DFT results

Formula	System	Functional	Remark	Bond length averaged over the stretching bonds [Å]
Si(111) with adsorbed H covering the rest of the surface	band of the antisymmetric P-H stretch of PH2 bonded to Si (one mode per cell) at the reacting site after the step PH3(g) → PH2* + H* (at two neighbouring top atoms (bare Si and bare Si)), in-plane cell area of 1.2 nm²	DFT (PBEsol)	the product may have lower forms	1.437
amorphous SiO2 with 4.1 OH/nm²	band of the antisymmetric N-C stretch of CH3 bonded to N (mixed with the rock of CH3 bonded to N; one mode per cell) at the reacting site after the step O-H* + SiMe3(NMe2) → O-SiMe2(NMe2)* + CH4, in-plane cell area of 1.5 nm²	DFT (PBEsol)	one small patch, and a learned potential made the glass; the product may have lower forms	1.473
β-Si3N4(0001) with surface densities of 6.0 nm⁻² for NH2 and 6.0 nm⁻² for NH	band of the antisymmetric Si-N stretch of NH bonded to two Si (one mode per cell) at the reacting site before the step N-H* + Hf(NEtMe)4 → N-Hf(NEtMe)3* + HNEtMe, in-plane cell area of 1.5 nm²	rev-vdW-DF2	-	1.718